Relaxed structures from a DFT study of the reaction Ga(CH3)2* → GaCH3* + CH3(g) (desorption of a radical) at a surface P atom on otherwise clean GaP(110)

They can include metastable forms and reference structures, such as a clean host or a free molecule. Learned potentials proposed many of the starting structures, and made any amorphous part.

A slab (C3Ga31H21P30), relaxed in r2SCAN+rVV10 with the first 24 atoms held:
85
Lattice="11.5332 0 0 0 10.8736 0 0 0 25" pbc="T T F"
H 1.922 3.625 6
H 5.767 3.625 6
H 9.611 3.625 6
H 1.922 9.062 6
H 5.767 9.062 6
H 9.611 9.062 6
H 0 0.534 6.114
H 3.844 0.534 6.114
H 7.689 0.534 6.114
H 0 5.97 6.114
H 3.844 5.97 6.114
H 7.689 5.97 6.114
P 0 1.359 7.282
P 3.844 1.359 7.282
P 7.689 1.359 7.282
Ga 1.922 2.718 7.282
Ga 5.767 2.718 7.282
Ga 9.611 2.718 7.282
P 0 6.796 7.282
P 3.844 6.796 7.282
P 7.689 6.796 7.282
Ga 1.922 8.155 7.282
Ga 5.767 8.155 7.282
Ga 9.611 8.155 7.282
P 1.923 4.019 9.214
P 5.767 4.005 9.229
P 9.609 4.015 9.215
Ga 3.854 5.372 9.178
Ga 7.683 5.371 9.175
Ga 11.53 5.371 9.173
P 1.922 9.449 9.216
P 5.768 9.449 9.217
P 9.61 9.45 9.215
Ga 3.846 10.806 9.167
Ga 7.688 10.814 9.179
Ga 11.532 10.81 9.177
P 3.85 1.302 11.091
P 7.687 1.285 11.117
P 11.53 1.287 11.119
Ga 1.917 2.654 11.111
Ga 9.604 2.654 11.116
P 3.847 6.702 11.133
P 7.69 6.704 11.124
P 11.529 6.705 11.12
Ga 1.921 8.064 11.1
Ga 5.772 8.072 11.107
Ga 9.608 8.078 11.109
Ga 5.78 2.668 11.161
P 1.932 4.028 13.048
P 9.601 4.023 13.049
P 1.916 9.461 13.011
P 5.787 9.467 13.023
P 9.597 9.471 13.019
Ga 3.856 10.794 12.995
P 5.771 3.967 13.112
Ga 3.891 5.372 13.126
Ga 7.657 5.37 13.109
Ga 11.526 5.377 13.105
Ga 11.523 10.816 13.085
Ga 7.688 10.871 13.117
Ga 1.911 7.723 14.541
Ga 9.611 7.731 14.537
Ga 1.816 2.279 14.551
Ga 9.573 2.27 14.567
Ga 5.78 7.732 14.559
P 3.87 1.267 14.953
Ga 5.897 2.643 15.094
P 11.528 6.586 15.147
P 7.698 1.124 15.16
P 11.489 1.119 15.161
P 3.841 6.617 15.16
P 7.699 6.595 15.151
H 1.263 9.632 16.335
H 6.287 9.755 16.397
Ga 3.76 10.345 16.442
C 5.711 3.628 16.788
H 4.786 4.204 16.81
H 6.55 4.312 16.923
C 2.051 9.652 17.091
C 5.471 9.684 17.12
H 2.178 8.665 17.538
H 5.376 8.664 17.497
H 5.708 2.907 17.609
H 1.685 10.336 17.863
H 5.769 10.328 17.955

A slab (C3Ga31H21P30), relaxed in r2SCAN+rVV10 with the first 24 atoms held:
85
Lattice="11.5332 0 0 0 10.8736 0 0 0 25" pbc="T T F"
H 1.922 3.625 6
H 5.767 3.625 6
H 9.611 3.625 6
H 1.922 9.062 6
H 5.767 9.062 6
H 9.611 9.062 6
H 0 0.534 6.114
H 3.844 0.534 6.114
H 7.689 0.534 6.114
H 0 5.97 6.114
H 3.844 5.97 6.114
H 7.689 5.97 6.114
P 0 1.359 7.282
P 3.844 1.359 7.282
P 7.689 1.359 7.282
Ga 1.922 2.718 7.282
Ga 5.767 2.718 7.282
Ga 9.611 2.718 7.282
P 0 6.796 7.282
P 3.844 6.796 7.282
P 7.689 6.796 7.282
Ga 1.922 8.155 7.282
Ga 5.767 8.155 7.282
Ga 9.611 8.155 7.282
P 1.923 4.019 9.214
P 5.767 4.005 9.229
P 9.609 4.015 9.215
Ga 3.854 5.372 9.178
Ga 7.683 5.371 9.175
Ga 11.53 5.371 9.173
P 1.922 9.449 9.216
P 5.768 9.449 9.217
P 9.61 9.451 9.215
Ga 3.846 10.807 9.167
Ga 7.688 10.815 9.179
Ga 11.532 10.81 9.177
P 3.85 1.302 11.092
P 7.687 1.286 11.117
P 11.53 1.287 11.119
Ga 1.917 2.654 11.111
Ga 9.604 2.654 11.116
P 3.848 6.702 11.134
P 7.69 6.704 11.124
P 11.529 6.705 11.12
Ga 1.921 8.064 11.1
Ga 5.772 8.072 11.107
Ga 9.608 8.078 11.108
Ga 5.78 2.668 11.161
P 1.932 4.028 13.049
P 9.601 4.023 13.049
P 1.917 9.462 13.011
P 5.787 9.467 13.022
P 9.597 9.471 13.019
Ga 3.856 10.794 12.996
P 5.771 3.967 13.112
Ga 3.891 5.372 13.127
Ga 7.657 5.37 13.108
Ga 11.525 5.377 13.105
Ga 11.523 10.816 13.085
Ga 7.688 10.871 13.117
Ga 1.91 7.722 14.538
Ga 9.611 7.731 14.536
Ga 1.815 2.279 14.551
Ga 9.573 2.27 14.567
Ga 5.78 7.733 14.559
P 3.87 1.267 14.954
Ga 5.898 2.643 15.094
P 11.528 6.587 15.147
P 7.698 1.124 15.16
P 11.489 1.119 15.161
P 3.841 6.62 15.161
P 7.699 6.595 15.151
H 1.266 9.624 16.364
H 6.278 9.745 16.389
Ga 3.756 10.355 16.455
C 5.713 3.628 16.788
H 4.789 4.206 16.811
H 6.553 4.311 16.922
C 2.047 9.684 17.124
C 5.468 9.686 17.12
H 5.369 8.67 17.506
H 5.71 2.908 17.61
H 2.177 8.718 17.613
H 5.78 10.333 17.947
H 1.671 10.399 17.863

A slab (C2Ga31H18P30, net moment 1 μB), relaxed in r2SCAN+rVV10 with the first 24 atoms held:
81
Lattice="11.5332 0 0 0 10.8736 0 0 0 25" pbc="T T F"
H 1.922 3.625 6
H 5.767 3.625 6
H 9.611 3.625 6
H 1.922 9.062 6
H 5.767 9.062 6
H 9.611 9.062 6
H 0 0.534 6.114
H 3.844 0.534 6.114
H 7.689 0.534 6.114
H 0 5.97 6.114
H 3.844 5.97 6.114
H 7.689 5.97 6.114
P 0 1.359 7.282
P 3.844 1.359 7.282
P 7.689 1.359 7.282
Ga 1.922 2.718 7.282
Ga 5.767 2.718 7.282
Ga 9.611 2.718 7.282
P 0 6.796 7.282
P 3.844 6.796 7.282
P 7.689 6.796 7.282
Ga 1.922 8.155 7.282
Ga 5.767 8.155 7.282
Ga 9.611 8.155 7.282
P 1.924 4.035 9.197
P 5.773 4.001 9.233
P 9.601 4.013 9.222
Ga 3.867 5.37 9.175
Ga 7.681 5.376 9.182
Ga 11.518 5.368 9.173
P 1.923 9.445 9.207
P 5.776 9.447 9.223
P 9.602 9.445 9.223
Ga 3.849 10.805 9.169
Ga 7.689 10.823 9.187
Ga 11.53 10.801 9.164
P 3.852 1.315 11.085
P 7.686 1.299 11.134
P 11.531 1.317 11.079
Ga 1.928 2.679 11.087
Ga 9.603 2.669 11.139
P 3.87 6.698 11.126
P 11.508 6.693 11.123
Ga 1.921 8.013 11.06
Ga 5.784 8.072 11.12
Ga 9.592 8.065 11.117
Ga 5.773 2.68 11.18
P 7.687 6.665 11.163
P 1.923 9.435 12.9
P 1.94 4.127 12.986
P 5.77 9.476 13.029
P 9.599 9.471 13.02
Ga 0.02 10.777 12.959
Ga 3.821 10.796 12.979
P 9.641 3.976 13.132
Ga 7.68 10.852 13.109
P 5.735 3.925 13.175
Ga 7.656 5.313 13.173
Ga 3.907 5.438 13.163
Ga 11.525 5.447 13.166
Ga 1.93 2.381 14.425
Ga 5.768 7.742 14.573
Ga 9.618 7.738 14.561
Ga 9.535 2.188 14.651
Ga 1.925 8.022 14.752
P 0.113 1.117 15.027
P 3.724 1.095 15.031
P 7.662 1.028 15.214
Ga 5.843 2.555 15.166
P 7.695 6.61 15.161
P 0.034 6.686 15.186
P 3.815 6.694 15.183
Ga 2.01 10.571 16.125
C 5.603 3.566 16.83
H 4.676 4.139 16.807
H 6.435 4.261 16.958
H 5.583 2.871 17.671
C 1.879 10.496 18.085
H 0.982 9.954 18.381
H 1.832 0.645 18.463
H 2.76 9.997 18.489
